formula & space group & case & theory & a-axis lattice constant [angstrom] & b-axis length [angstrom] & c-axis length [angstrom] & average bond length at the dopant site (12 nearest neighbors) [angstrom] & volumetric strain based on volume per atom [%] \\
\hline
AgCuNiSn & #25 & In substituting for Sn (site 2 of 2), 25% In substitution & PBE & 4.439 & 5.473 & 5.135 & 2.824 & -0.125 \\